First-principles data

formula, system, functional, remark, initial-state O 1s core-level binding energy shift relative to the O average in the defect-free film [eV], defect-induced initial-state shift in the O 1s binding energy of the same atom [eV]
am-InGaZnO4, "O atom (bonded to 3 In and 1 Ga; to 2 In and 1 Ga without the defect; 2.08 Å from the defect) at an O vacancy holding one H (charge +1; as H on metal; the missing O was bonded to 3 In and 1 Ga; nearest metals In at 1.9 Å, In at 2.1 Å, Ga at 2.4 Å, In at 2.4 Å and Ga at 3.3 Å)", r2SCAN, "not checked against measurements; a learned potential made the glass; includes a lasting rearrangement of the glass; without the cell's charged background, about 0.2 eV higher per unit of positive charge; with the core hole its sign may differ", 0.17, 0.74